Calculated properties

| Formula | Symmetry | Theory | Calculated E$_{g}$ [eV] |
|---|---|---|---|
| Bi$_{2}$CaLi$_{4}$ | R$\bar{3}$m | r²SCANh | 1.30 |